rev-vdW-DF2 predicts that N₂H₄(ads) → NH₂NH(ads) + H(ads) on acetylacetonate-covered Ir(111) (1.9 ligands/nm²) (1.61 nm² cell, acac: acetylacetonate) (remark: this method missed its lab check on clean surfaces' barriers; the clean surface's cell may differ in width) has a ΔΔE_TS (covered − clean, each vs. gas phase) of 0.11 eV.

optB88-vdW//rev-vdW-DF2 gives the reaction Mo(acac)3* → Mo(CH₃C(O)CC(CH₃)O)(acac)2* + H* on Mo(110) predosed with 11.4 Si per nm² (1.75 nm² cell, acac: acetylacetonate) (remark: the same calculation in rev-vdW-DF2 missed its lab check on clean surfaces' barriers; the clean surface was searched harder than the layer; it binds differently on the clean surface) a ΔΔE_TS (covered − clean, each vs. gas phase) of 4.88 eV.

rev-vdW-DF2 gives the reaction HCOOH* → CHOH* + O* on Rh(111) precovered with 1.3 hfac per nm² (1.57 nm² cell, hfac: hexafluoroacetylacetonate) (remark: this method missed its lab check on clean surfaces' barriers; the barrier may be too high, as the path starts above the reactants' lowest state; the clean surface's value is doubtful; the clean surface's cell may differ in width) a ΔΔE_TS (covered − clean, each vs. gas phase) of -0.14 eV.

rev-vdW-DF2 gives the reaction Ru(cymene)(tmm)* → Ru(tmm)* + cymene* on Ru(0001) precovered with 1.9 tmm per nm² (1.59 nm² cell, cymene: p-cymene, tmm: trimethylenemethane) (remark: this method missed its lab check on clean surfaces' barriers; DFT didn't follow the whole path; it binds differently on the clean surface; the clean surface's value is doubtful) a ΔΔE_TS (covered − clean, each vs. gas phase) of 1.37 eV.